Computed values

[PBEsol Born charges] Ge(100)-(2×1):H with one H bonded to each Ge of every dimer, cell's unreacted Ge-H bonds (6, held in place) around the step Ge-H* + HfCl4 → Ge-HfCl3* + HCl, 1.3 nm² supercell (remark: not checked against measurements; rough, from few k-points): summed infrared intensity of their stretches (before the step, field normal to the surface) = 152 km/mol
[PBEsol Born charges] Si(110) surface with all other sites capped by H, cell's unreacted Si-H bonds (8, held in place) around the step SiH2Cl2(g) → SiHCl2* + H* (at two bonded surface atoms (bare Ge and bare Ge)), 1.3 nm² supercell (remark: not checked against measurements; the product may have lower forms; rough, from few k-points): summed infrared intensity of their stretches (after the step, field normal to the surface) = 44 km/mol